First-principles data

formula	symmetry	system	method	remark	relative energy of the solute on a step-edge Cu lattice site [eV]	site energy for substitution of a top-layer Cu atom at the foot of the step [eV]	site energy of the solute adsorbed at the step, with a bulk reservoir for the extra copper atom [eV]	terrace adatom site energy E_site (bulk reference for the extra host Cu atom) [eV]
copper (Cu)	Fm3̄m, No. 225	germanium impurity atom on the (111) facet, unreconstructed, with the A step (close-packed, with a square microfacet), on the vicinal (557) surface with terraces 12.4 Å wide, one Ge per 7.6 Å of step, relative to Ge in place of a top-layer Cu atom in the terrace's middle	r2SCAN+rVV10 on rescaled PBEsol geometries	not checked against measurements; sensitive to the k-mesh	-0.14	0.29	0.13	1.00